First-principles data

SiClI$_2$(ads) on NiSi$_2$(111) with Si termination
functional: rev-vdW-DF2
remark: this method missed its lab check
formation energy with HCl(g), SiH$_4$(g), HI(g) and H$_2$(g) as reference species: -3.34 eV

one Cu adatom at the A step of Pt(111), the step with a square microfacet
functional: GGA-PBEsol
relative energy of the lower-edge step site (terrace = 0): -0.850 eV

Ru(acac) adsorbed on Ru/Si-terminated CsCl-type RuSi(110), acac: acetylacetonate
functional: optB88-vdW//rev-vdW-DF2
remark: the same calculation in rev-vdW-DF2 missed its lab check
E$_f$ (vs. Ru(s), CH$_4$(g), H$_2$O(g), H$_2$(g)): 5.37 eV

gas-phase reaction CH2CCO → CH2C + CO
functional: a collision-limit estimate on ωB97M-V//PBE0-D3(BJ) with Lindemann falloff
remark: not checked against measurements
log10 of an upper bound on the rate constant in s⁻¹ at 300 °C, in 100 Pa of N$_2$: -1.8

clean Cu(111) surface, dichlorobis(cyclopentadienyl)hafnium adsorbed, supercell area of 0.88 nm²
functional: r2SCAN+rVV10
molecular adsorption energy, E(surface + molecule) − E(surface) − E(molecule): -1.00 eV

C (space group Fd$\bar{3}$m), Ga$_{\mathrm{C}}$ defect, N↑ − N↓ equivalent to 2 μB at q = +1 and 1 μB at q = 0
functional: HISS + one-dimensional multiphonon theory with HSE06 coupling
remark: the carrier changes its orbital on the way; from an extrapolated curve; such values missed their lab check badly, and real capture can be far faster
direct non-radiative multiphonon capture cross-section for holes at 300 K, defect initially in charge state 0: 2.6e-14 cm²

an O vacancy in amorphous InGaZnO4 of low density (5.53 g/cm³), 168-atom sample no. 7, Fermi level at the conduction band minimum, against ½O2
functional: HSE06 (relaxed in HSE06)
remark: a learned potential made the glass; not checked against measurements; corrected for the glass's own relaxation
defect formation energy at the lowest-energy site, q = 0: 2.35 eV

the gas-phase silylation Co(CH2CHCH2)(CO)3 + Si2H6 → Co(SiH3)(CO)3 + SiH3CH2CHCH2
functional: r2SCAN-D4//ωB97X-D3(BJ)
remark: not checked against measurements; part of the path wasn't followed, so the barrier may be higher
ΔH‡(298 K) relative to separated reactants on the singlet surface: 87.0 kJ/mol